First-principles data

## gas-phase abstraction Rh(Me-amd)(CO)2 + O → Rh(CH3NC(CH2)NCH3)(CO)2 + OH, Me-amd: N,N'-dimethylacetamidinate
ωB97M-V//ωB97X-D3(BJ) results
ratio of the Eckart tunneling-corrected to the uncorrected rate constant for the highest TS at 100 °C: 1
ratio of the Eckart tunneling-corrected to the uncorrected rate constant for the highest TS at 200 °C: 1
ratio of the Eckart tunneling-corrected to the uncorrected rate constant for the highest TS at 300 °C: 1
ratio of the Eckart tunneling-corrected to the uncorrected rate constant for the highest TS at 400 °C: 1

## atomic Al adsorbed on Al/Ir-terminated IrAl(110) precovered with 3.9 Al per nm², 1.02 nm² cell
RPBE//rev-vdW-DF2 results
remark: the same calculation in rev-vdW-DF2 missed its lab check on clean surfaces
ΔE_form vs. Al(s): -0.16 eV
weakening of adsorption relative to the clean surface (positive if weaker): 0.51 eV

## baddeleyite-type HfO2, defect pair of a Nb dopant on a Hf site and a Sc dopant on a Hf site, charge -1, spin 1/2, about C1 symmetry, nucleus: Nb with 7 O at 1.96 to 2.28 Å, part of the defect and with the most spin
PBEsol on HSE06 geometries results
remark: transition-metal guests' couplings missed their lab check; the orbital term is left out, and may be large
anisotropic hyperfine constant b of ⁹³Nb (A∥ = a + 2b): 101 MHz

## H abstraction from the hfac ligand, Rh(hfac)(CO)2* → Rh(CF3C(O)CC(CF3)O)(CO)2* + H*, on CO-covered Rh(211) (5.6 nm⁻²), 1.78 nm² cell, hfac: hexafluoroacetylacetonate
optB88-vdW//rev-vdW-DF2 results
remark: the same calculation in rev-vdW-DF2 missed its lab check on clean surfaces' barriers; it binds differently on the clean surface
ETS(covered) − ETS(clean), both relative to the gas phase: 1.11 eV

## Si2N2O (#36), (100) cleavage, sinoite structure, axes c < b < a, a cut that shares one atomic plane's atoms between the two sides, with O outermost on both sides, reconstructed in a cell of 7.33 × 7.33 Å at 97°
DFT-r2SCAN results
remark: not checked against measurements; may depend on the slab's thickness; the clean faces are a reconstruction, which may need heat to form; the slab may have begun to change phase, so it may depend on the thickness
relaxed work of separation W_sep for the lowest-energy structure found with r2SCAN (both surfaces combined): 4.29 J/m2

## substitutional Ni on the Ru sublattice at the Σ9 (221)/[1-10] STGB in CsCl-type RuAl, one solute atom per 0.80 nm²
DFT-r2SCAN results
remark: not checked against measurements
solute segregation energy to the energetically preferred site from a substitutional site in bulk RuAl (negative if bound): 0.01 eV

## quartz (SiO2) (#154), defect pair of a F dopant on an O site and a Sn dopant on a Si site, net spin 1 μB at charge 0 and 0 μB at charge -1, in a metastable form at charge 0
DD-r²SCAN results
remark: it has rearranged away from the named sites
(-/0) level relative to the valence band maximum: 6.04 eV
(-/0) level's depth below the conduction band minimum: 4.54 eV

## amorphous indium gallium zinc oxide with an atomic ratio of In:Ga:Zn = 1:2:1, hydroxyl's H at interstitial H (charge -1; with two electrons trapped on metals)
HSE06 on r²SCAN geometries results
remark: such values missed their lab check, which had only other elements; a learned potential made the glass; some sites may ionize in a larger cell; most sites include a lasting rearrangement of the glass; most sites are probably less stable than at charge +1
mean magnitude of the ²H quadrupolar coupling constant C_Q over 33 sites: 0.254 MHz
smallest ²H NMR quadrupolar coupling magnitude C_Q in a set of 33 sites: 0.151 MHz
²H nuclear quadrupole coupling constant C_Q (absolute value, maximum over 33 sites): 0.304 MHz
SD (1σ) of abs(C_Q) for ²H over 33 sites: 0.046 MHz
²H quadrupole coupling constant magnitude C_Q averaged over the 4 sites where the parent O is coordinated by 2 Ga: 0.279 MHz
absolute ²H quadrupole coupling constant C_Q, averaged over the 5 sites where the attached O is coordinated by 1 Ga and 1 Zn: 0.266 MHz

## adsorbate-free Co(0001), surface Co atom (bonded to 9 Co, and to O and Cl of the adsorbate; 0.2 Å above the adsorbate-free surface's top heavy atom) beside intact adsorbed MoOCl4, coverage 1.19 per nm²
PBEsol ΔSCF on r²SCAN+rVV10 geometries results
remark: its lab check passed, but had no case like this; its calibration, in a metal, may not carry over; at best metastable, as a reacted form is lower; about the mean of a spin-split line
Co 2p3/2 binding energy (referenced to the Fermi level, calibrated to one measured line): 778.17 eV

## interstitial H near the interface between nitrided SiO2 and the polar faces of 4H-SiC, 0.2 Å into the amorphous SiO2 from interface 2, the C face, (000-1), of 4H-SiC against nitrided SiO2, bonded to 1 N at charge +1, bonded to 1 C at charge -1
HISS results
remark: one site in one model; includes a wider rearrangement of the stack; its rebonding leaves an atom further out short of a bond; the same calculation in HSE06 missed its lab check
effective correlation energy U for defect charge q = 0: 0.00 eV

## Ni(iPr-dad)2 adsorbed on Ni/Si-terminated NiSi(010) (axes b < a < c), iPr-dad: 1,4-diisopropyl-1,4-diazabutadiene
optB88-vdW//rev-vdW-DF2 results
remark: the same calculation in rev-vdW-DF2 missed its lab check
E_ads (negative if bound): -3.40 eV
formation energy w.r.t. Ni(s) + CH4(g) + NH3(g) + H2(g): 12.01 eV

## bare Ru(0001), ordered monolayer of the carboxylic acid C8H8O2 (R-COOH → RCOO* + ½ H2, R = benzyl)
r²SCAN+rVV10 on rev-vdW-DF2 geometries results
remark: not checked against measurements; a small difference, which magnifies errors
energy change per molecule added on taking the packing density from 3.17 to 3.97 per nm² (negative if energy is released): -2.6 eV
energy change per molecule added on taking the packing density from 3.97 to 4.54 per nm² (negative if energy is released): -0.1 eV

## θ-Al2O3 (#12), defect pair of a F dopant on an O site and a F dopant on an O site, charge +1, spin 1/2, on the O site with 3 Al at a mean 1.83 Å and the O site with 3 Al at a mean 1.79 Å, about C1 symmetry, nucleus: O with 4 Al at 1.76 to 1.98 Å, 1.76 Å from the atom with the most spin
DD-PBE0 on HSE06 geometries results
remark: this charge is never the stable one
isotropic ¹⁷O hyperfine constant A_iso: -58.2 MHz
¹⁷O dipolar hyperfine coupling T (A∥ = a_iso + 2T): -6.63 MHz
¹⁷O quadrupolar coupling constant CQ: -0.67 MHz
N↑ − N↓ in the atom's Voronoi cell: 0.047 electrons

## adsorbate-free Ir(111), band of the antisymmetric deformation of CH3 bonded to Al (2 modes per cell) at the reacting site before the step Cl* + AlMe2* → AlMe2Cl (earlier: AlMe2Cl monomer dissociates at its bond to Cl), 1.0 nm² cell
r²SCAN+rVV10 results
remark: such values missed their lab check in r2SCAN+rVV10
harmonic vibrational frequency (intensity-weighted average): 1427 cm-1
harmonic frequency ω of the deuterated analog (D for H): 1033 cm-1

## gas-phase dissociative ionization e⁻ + Hf(NHMe)(NMe2)3 → Hf(NMe2)3⁺ + NHMe + 2 e⁻
r²SCAN-D4//ωB97X-D3(BJ) results
remark: not checked against measurements
thermodynamic energy threshold E_thr at 0 K: 9.30 eV

## RuCp2 adsorbed on bare diamond(100), with symmetric dimers (2×1), coverage 0.99 per nm², intact
rev-vdW-DF2//r²SCAN+rVV10 results
remark: the same calculation in r2SCAN+rVV10 missed its lab check; partly dissociated, with a bond stretched by over 18%; at best metastable, as a reacted form is lower in r2SCAN+rVV10
adsorption energy E_ads (negative = exothermic): -4.23 eV